DFT results

the bond-breaking step that turns adsorbed HfHNF into adsorbed HfNF plus hydrogen adatom on Hf/N-terminated HfN(100) was studied in RPBE//rev-vdW-DF2, where its activation barrier from the adsorbed reactant equals 0.99 eV.
Within HSE06 ΔSCF on r²SCAN+rVV10 geometries, an N atom (bonded to 2 N, and to Hf of the surface) of intact adsorbed benzotriazole on fluorinated monoclinic HfO2(-111) surface (18.3 F/nm²) (adsorption density 0.76 nm⁻²) (remark: not checked against measurements; the surface is metastable, as it has a lower form; a bond of the surface opens) is found to have a core-level N 1s binding-energy shift (relative to N bonded to 2 N in gaseous benzotriazole) of 1.85 eV.
Within LDA, Lu-doped monoclinic HfO2 (P21/c) with Lu on 6.25% of cation sites and charge-compensating vacancies on 1.56% of O sites (coherent with the (111) plane of the polar phase at +2% biaxial strain, in its own most stable orientation, one SQS supercell (Hf30Lu2O63)) (remark: not checked against measurements) is found to have a mean static permittivity (at fixed strain) of 18.1, a static permittivity normal to the film (at fixed strain, with its long axis at about 55° to the film's normal, its twofold axis at about 55° to the film's normal and the normal within its obtuse angle) of 18.5, a mean optical permittivity of 5.08, a lowest principal static permittivity (at fixed strain) of 15.3, a middle principal static permittivity (at fixed strain) of 19.0 and a highest principal static permittivity (at fixed strain) of 20.0.
Within ωB97M-V/C-PCM//B3LYP-D4, aqueous Si–Si hydrolysis of the silicon model cluster SiH2(SiH3)–SiH3 (no further explicit waters, etchant at 1 mol/L, direct path with no adduct) (remark: this method missed its lab check) is found to have a Gibbs energy of the reactant complex relative to the separated reactants (25 °C) of 15.0 kJ/mol, a Gibbs energy of the transition state relative to the separated reactants (Si-O forms, Si-Si breaks and H transfer, 25 °C) of 179.3 kJ/mol and a Gibbs energy of the product complex relative to the separated reactants (25 °C) of -48.8 kJ/mol.
A Zn atom (bonded to 4 O; 2.45 Å from the defect) at interstitial H (charge +1; as a hydroxyl; nearest metals Zn at 2.5 Å, Zn at 2.5 Å, Zn at 2.5 Å, In at 2.7 Å and In at 2.8 Å) in amorphous In-Zn oxide (In:Zn = 1:1) was studied in r2SCAN (remark: such values missed their lab check; a learned potential made the glass; includes a lasting rearrangement of the glass), where its quadrupole coupling C_Q of ⁶⁷Zn equals -21.0 MHz and its field-gradient asymmetry η equals 0.80.
initially bare GaN(10-10), after adsorbing 2.0 H per nm² (0.99 nm² cell) was studied in r²SCAN+rVV10, where its shift of the vacuum level from the unmodified surface (against the potential deep in the slab) equals -0.04 eV.
the gas-phase dissociative ionization e⁻ + TiCl4(py) → TiCl3(py) + Cl⁺ + 2 e⁻ (py: pyridine) was studied in ωB97M-V//ωB97X-D3(BJ) (remark: not checked against measurements), where its thermochemical threshold energy at 0 K equals 15.79 eV.
A free-standing (111) slab, 0.76 nm thick, of cobalt monosilicide [P213, cubic] (asymmetric 12-layer slab, Co-terminated top cut 0.71 Å above the underlying Si layer, ordered H adlayer of 3 atoms nm⁻² on top, 300 K, transport direction [10-1]) was studied in PBEsol on rescaled r²SCAN geometries (remark: not checked against measurements; functionals differ widely on its moments), where its ballistic conductance per width equals 2.14 G₀/nm, its ballistic conductance per cross-sectional area equals 0.218 ×10¹⁵ S/m², its ratio to the bulk's ballistic conductance per area equals 2.87, its ratio to the bulk's conductivity (at the same constant relaxation time) equals 1.77, its share of the ballistic conductance in the majority spin channel equals 44 % and its ratio to the clean film's ballistic conductance (along the same crystal direction) equals 0.777.
Within HSE06, the carbon–zinc complex (CN–ZnAl) in wurtzite aluminium nitride (charge -1, spin 1/2, about C3v symmetry, nucleus: Al with 3 N at 1.89 to 1.92 Å and 1 C at 1.91 Å, 1.91 Å from the atom with the most spin, mean of 3 alike) (remark: the isotropic part lacks core polarization) is found to have an isotropic ²⁷Al hyperfine coupling a of -25.8 MHz and an axial ²⁷Al hyperfine coupling b (A∥ = a + 2b) of 1.87 MHz.
An O atom (bonded to 1 In and 2 Ga; 3.60 Å from the defect) at an O vacancy with one H 3.4 Å away (charge -1; as H on metal; the missing O was bonded to 3 In and 1 Zn; the metals nearest to the vacant site are Ga at 1.6 Å, In at 1.7 Å, In at 2.4 Å, Zn at 3.0 Å and In at 3.6 Å) in amorphous indium gallium zinc oxide with an atomic ratio of In:Ga:Zn = 2:1:1 was studied in r2SCAN (remark: such values missed their lab check; a learned potential made the glass; metals trap two of the electrons, and in HSE06 such forms are almost never as stable as charge +1), where its quadrupole coupling C_Q of ¹⁷O equals 5.97 MHz and its field-gradient asymmetry η equals 0.24.
An O atom (neighbours In at 2.10 Å (which has 5 O), In at 2.13 Å (6 O), In at 2.14 Å (5 O); 2.3 Å from the defect) at interstitial H (charge -1; as H on metal; nearest metals Ga at 1.6 Å, In at 2.3 Å, In at 3.0 Å, Ga at 3.4 Å and In at 3.5 Å) in amorphous In-Ga oxide (In:Ga = 3:1) was studied in LAK on r²SCAN geometries (remark: such values missed their lab check; a learned potential made the glass; usually not the lowest form at this charge; includes a lasting rearrangement of the glass), where its quadrupole coupling C_Q of ¹⁷O equals 3.87 MHz and its field-gradient asymmetry η equals 0.35.
Within ωB97M-V//ωB97X-D3(BJ), gaseous MoCl4(thf)2⁺ (cation of: tetrachlorobis(tetrahydrofuran)molybdenum) is found to have a ground-state spin multiplicity of 2.
wurtzite GaN with Mg on 16.7% of the cation sites and Si on 16.7% of the cation sites ((0001) film at 0% biaxial strain, one quasi-random Ga32Mg8Si8N48 cell, uniform polarization reversal through the layered hexagonal structure) was studied in LDA (remark: the same calculation in r2SCAN+rVV10 missed its lab check; real films switch at far lower fields), where its intrinsic coercive field from the path's steepest slope (forward) equals 42.2 MV/cm and its intrinsic coercive field from the path's steepest slope (backward) equals 42.6 MV/cm.
Within r²SCAN+rVV10, a short-circuited Rh(111)/Hf0.5Zr0.5O2(111)/Rh(111) capacitor with the film in the ferroelectric Pca2_1 phase (6 cation planes thick, ordered alloy, fcc Rh strained to fit the film, abrupt single-domain model, polarization counted from cubic fluorite, with 1 O removed for each outermost cation at its top interface, polarized away from the top interface) (remark: not checked against measurements) is found to have an out-of-plane zero-field polarization of the structure in the film's middle (counted from cubic fluorite) of 37.2 μC/cm², an electric displacement field in the film's middle of 38.7 μC/cm², an out-of-plane strain in the film's middle (relative to the bulk at the same in-plane lattice) of -0.1 % and a mean out-of-plane polar cation-anion offset in the bulk of 0.17 Å.
Palladium substituting for indium (PdIn) in zinc blende indium(III) phosphide [F-43m, cubic] (overall spin moment 3 μB when the defect charge is 0, 2 μB when it is -1) was studied in HSE06 (remark: the spin is unsure), where its mass-weighted displacement ΔQ between the charge states (0/-1) equals 2.71 amu^½ Å and its largest displacement of an atom between the charge states (0/-1) equals 0.11 Å.
Within r2SCAN, Mg/Ta co-substituted wurtzite GaN with cation-site fractions of 4.17% Mg and 2.08% Ta (cell relaxed to zero stress, single Ga45Mg2TaN48 SQS, all units switched together via the layered hexagonal phase) (remark: not checked against measurements) is found to have a switching barrier of 438.8 meV per formula unit, an energy of the reversed state relative to the start, with the dopants left in place of 0.4 meV per formula unit and a spontaneous polarization (half the charge switched along c) of 131.9 μC/cm².
Ni interstitial at the perfect screw (0°) dislocation in gallium(III) arsenide [F-43m, cubic] (Burgers vector 1/2⟨110⟩, line along ⟨110⟩, core structure: glide set, reconstructed with a double period, one defect per 16.0 Å of line) was studied in r2SCAN (remark: not checked against measurements), where its transition level above the bulk valence band (+1/0, in the bulk) equals 0.17 eV.
I* on W-precovered, Si-terminated tetragonal WSi2(112) (18.5 W/nm²) (simulation cell of 1.24 nm² in the surface plane) was studied in rev-vdW-DF2 (remark: the layer is metastable), where its shortest bond from adsorbate I to surface W equals 2.80 Å.
An O atom (bonded to 2 Ga and 1 Zn; 3.55 Å from the defect) at interstitial H (charge +1; as a hydroxyl; nearest metals Zn at 2.3 Å, Zn at 2.4 Å, Zn at 2.4 Å, Zn at 2.6 Å and Ga at 3.6 Å) in amorphous GaZnO_x (Ga/Zn = 1/1) was studied in r2SCAN (remark: such values missed their lab check; a learned potential made the glass), where its quadrupole coupling C_Q of ¹⁷O equals 4.14 MHz and its field-gradient asymmetry η equals 0.27.
a-Sn-Zn-O (Sn:Zn = 1:2) containing an H_i defect (independent structural model 5 with 154 atoms) was studied in HSE06 + transition-state theory with r²SCAN prefactors (remark: a learned potential made the glass; the activation energy is too high, to judge by measurements on In-Ga-Zn oxides), where its activation energy of the defect's diffusivity (charge +1, 100 to 400 °C) equals 1.05 eV and its log10 of the diffusivity's Arrhenius prefactor in cm²/s (charge +1, 100 to 400 °C) equals -1.4.
Ir substituting for one Si atom in the outermost layer of the Si/Ti-terminated C54-TiSi2(131) surface (shortest axis a, longest axis c) was studied in BEEF-vdW on rescaled rev-vdW-DF2 geometries (remark: the same calculation in rev-vdW-DF2 missed its lab check on pure metals; metastable, as a structure with a displaced host atom lies lower), where its substitution energy (Ir taken from solid Ir, Si returned to solid Si) equals 0.51 eV and its segregation energy (from the like site 4.6 Å deep, negative if this site is favored) equals -0.52 eV.
A Zn atom (bonded to 4 O; 3.72 Å from the defect) at interstitial H (charge -1; as H on metal; nearest metals Zn at 1.7 Å, In at 2.0 Å, Zn at 2.8 Å, In at 3.3 Å and Zn at 3.4 Å) in amorphous indium gallium zinc oxide with an atomic ratio of In:Ga:Zn = 1:1:4 was studied in r2SCAN (remark: such values missed their lab check; a learned potential made the glass; usually not the lowest form at this charge), where its quadrupole coupling C_Q of ⁶⁷Zn equals 47.3 MHz and its field-gradient asymmetry η equals 0.33.
The band of the C-C stretch of CH3 bonded to C (mixed with the C-C stretch of CH2 bonded to C and Si; one mode per cell) at the reacting site after the step Si-H* + Si(nPr)Cl3 → Si-Si(nPr)Cl2* + HCl on Si(100)-(2×1), with one H on each dimer atom (1.2 nm² cell) was studied in rev-vdW-DF2 (remark: not checked against measurements; the product may have lower forms), where its infrared intensity (per cell, field normal to the surface) equals 0.1 km/mol.
Within r2SCAN, an ordered alloy with Ti on 1 of 16 Ru sites in Ru [P63/mmc] (neutral Ru15Ti cell of symmetry P-6m2, in tension along [0001], other stresses relaxed) (remark: run without spin, though a magnetic state lies lower at the highest stress) is found to have a true tensile stress (at 1% tensile strain) of 5.24 GPa, a true tensile stress (at 2.5% tensile strain) of 12.5 GPa, a true tensile stress (at 5% tensile strain) of 22.8 GPa, a true tensile stress (at 7.5% tensile strain) of 31.3 GPa, a true tensile stress (at 10% tensile strain) of 36.3 GPa and a true tensile stress (at 12.5% tensile strain) of 36.7 GPa.